Simulation summary

## Sc2Ge2Se3S2 in P-3m1
PBE0 results
remark: doubtful: it includes the strain energy of another functional's geometry
energy of mixing from Sc2Ge2Se5 and Sc2Ge2S5 in the P-3m1 structure: 18.44 meV/atom

## Ge$_2$S$_3$Sc$_2$Se$_2$ in P3m1, trigonal
LDA (VWN) results
remark: doubtful: it includes the strain energy of another functional's geometry
energy of mixing from Sc2Ge2Se5 and Sc2Ge2S5 in the P-3m1 structure: 11.16 meV/atom